## Ca2Pd6B (calcium palladium boride) [P4/mmm, no. 123], point defect H_i
r2SCAN results
binding energy of a single interstitial H atom: 0.30 eV
relaxation volume Ω_rel of an interstitial hydrogen atom: 2.5 Å³
net cell magnetic moment change ΔM for one added H atom: 0.00 μ_B

## intermetallic SrAl2 [P4/nmm, no. 129], point defect H_i
r2SCAN results
binding energy of a single interstitial H atom: 0.40 eV
relaxation volume Ω_rel of an interstitial hydrogen atom: -2.0 Å³
net cell magnetic moment change ΔM for one added H atom: 0.00 μ_B

## intermetallic TiCuAl4 [P4/nmm, no. 129], point defect H_i
r2SCAN results
binding energy of a single interstitial H atom: -0.52 eV
relaxation volume Ω_rel of an interstitial hydrogen atom: 1.8 Å³
net cell magnetic moment change ΔM for one added H atom: 0.00 μ_B

## TiNbMoB6 [P-6m2], interstitial H
r2SCAN results
binding energy of a single interstitial H atom: -2.21 eV
relaxation volume Ω_rel of an interstitial hydrogen atom: 3.3 Å³
net cell magnetic moment change ΔM for one added H atom: 0.94 μ_B

## intermetallic ZrNi2Al5 [I4/mmm, no. 139], point defect H_i
r2SCAN results
binding energy of a single interstitial H atom: -0.56 eV
relaxation volume Ω_rel of an interstitial hydrogen atom: 2.5 Å³
net cell magnetic moment change ΔM for one added H atom: 0.00 μ_B

## Tb2ThAl6 [P-3m1], interstitial H
r2SCAN results
remark: 4f moments left out
binding energy of a single interstitial H atom: -0.23 eV
relaxation volume Ω_rel of an interstitial hydrogen atom: 3.6 Å³
net cell magnetic moment change ΔM for one added H atom: 0.00 μ_B

## Pr3Pd6Ga2 [Im-3m], interstitial H
r2SCAN results
remark: 4f moments left out
binding energy of a single interstitial H atom: 0.97 eV
relaxation volume Ω_rel of an interstitial hydrogen atom: -3.6 Å³
net cell magnetic moment change ΔM for one added H atom: 0.00 μ_B

## Sc2Co3Si5 (scandium cobalt silicide) [P4/mnc, no. 128], point defect H_i
PBEsol results
binding energy of a single interstitial H atom: -0.46 eV
relaxation volume Ω_rel of an interstitial hydrogen atom: 2.3 Å³
net cell magnetic moment change ΔM for one added H atom: 0.00 μ_B

## Pd6B (palladium boride) [P2/c, no. 13], point defect H_i
r2SCAN results
binding energy of a single interstitial H atom: 0.33 eV
relaxation volume Ω_rel of an interstitial hydrogen atom: 3.5 Å³
net cell magnetic moment change ΔM for one added H atom: 0.00 μ_B

## HfCoGa5 [P4/mmm], interstitial H
PBE results
binding energy of a single interstitial H atom: -0.80 eV
relaxation volume Ω_rel of an interstitial hydrogen atom: 3.8 Å³
net cell magnetic moment change ΔM for one added H atom: 0.00 μ_B

## LaCo4B4 [P42/n], interstitial H
r2SCAN results
binding energy of a single interstitial H atom: -0.46 eV
relaxation volume Ω_rel of an interstitial hydrogen atom: 2.8 Å³
net cell magnetic moment change ΔM for one added H atom: 0.96 μ_B

## Ca5Pd2Sb [I4/mcm], interstitial H
r2SCAN results
binding energy of a single interstitial H atom: 0.97 eV
relaxation volume Ω_rel of an interstitial hydrogen atom: -3.9 Å³
net cell magnetic moment change ΔM for one added H atom: 0.00 μ_B

## intermetallic ThCo3 [C2/m, no. 12], point defect H_i
r2SCAN results
binding energy of a single interstitial H atom: 0.23 eV
relaxation volume Ω_rel of an interstitial hydrogen atom: 2.5 Å³
net cell magnetic moment change ΔM for one added H atom: 0.32 μ_B

## CuAlTe2 (copper aluminum telluride) [Pna21, no. 33], point defect H_i
r2SCAN results
binding energy of a single interstitial H atom: -1.13 eV
relaxation volume Ω_rel of an interstitial hydrogen atom: -2.4 Å³
net cell magnetic moment change ΔM for one added H atom: 0.00 μ_B

## intermetallic SmPdCu4 [R3m, no. 160], point defect H_i
r2SCAN results
remark: 4f moments left out
binding energy of a single interstitial H atom: 0.10 eV
relaxation volume Ω_rel of an interstitial hydrogen atom: 2.5 Å³
net cell magnetic moment change ΔM for one added H atom: 0.00 μ_B

## ZrIrB4 (zirconium iridium boride) [Cmmm, no. 65], point defect H_i
r2SCAN results
binding energy of a single interstitial H atom: -1.59 eV
relaxation volume Ω_rel of an interstitial hydrogen atom: 3.3 Å³
net cell magnetic moment change ΔM for one added H atom: 0.00 μ_B

## Y2MgCu2 [P4/mbm], interstitial H
r2SCAN results
binding energy of a single interstitial H atom: 0.71 eV
relaxation volume Ω_rel of an interstitial hydrogen atom: 1.9 Å³
net cell magnetic moment change ΔM for one added H atom: -1 μ_B

## intermetallic Rh7Ga8 [Pm-3m, no. 221], point defect H_i
r2SCAN results
binding energy of a single interstitial H atom: -0.81 eV
relaxation volume Ω_rel of an interstitial hydrogen atom: 2.4 Å³
net cell magnetic moment change ΔM for one added H atom: 0.00 μ_B

## intermetallic GdMg2 [P63/mmc, no. 194], point defect H_i
r2SCAN results
binding energy of a single interstitial H atom: 0.54 eV
relaxation volume Ω_rel of an interstitial hydrogen atom: 1.1 Å³
net cell magnetic moment change ΔM for one added H atom: -0.68 μ_B

## intermetallic ZrCu4Al8 [I4/mmm, no. 139], point defect H_i
r2SCAN results
binding energy of a single interstitial H atom: -0.77 eV
relaxation volume Ω_rel of an interstitial hydrogen atom: 2.9 Å³
net cell magnetic moment change ΔM for one added H atom: 0.00 μ_B

## intermetallic LaNdThAl6 [P6mm, no. 183], point defect H_i
r2SCAN results
remark: 4f moments left out
binding energy of a single interstitial H atom: 0.60 eV
relaxation volume Ω_rel of an interstitial hydrogen atom: -2.7 Å³
net cell magnetic moment change ΔM for one added H atom: 0.00 μ_B

## B2 AlNi, point defect H_i
r2SCAN results
binding energy of a single interstitial H atom: -0.80 eV
relaxation volume Ω_rel of an interstitial hydrogen atom: 3.3 Å³
net cell magnetic moment change ΔM for one added H atom: 0.00 μ_B

## D019 Mg0.75Cd0.25, point defect H_i
r2SCAN results
binding energy of a single interstitial H atom: -0.22 eV
relaxation volume Ω_rel of an interstitial hydrogen atom: 0.0 Å³
net cell magnetic moment change ΔM for one added H atom: 0.00 μ_B

## Tb2Rh3Ge5 [Ibam], interstitial H
r2SCAN results
remark: 4f moments left out
binding energy of a single interstitial H atom: -0.29 eV
relaxation volume Ω_rel of an interstitial hydrogen atom: 3.6 Å³
net cell magnetic moment change ΔM for one added H atom: 0.31 μ_B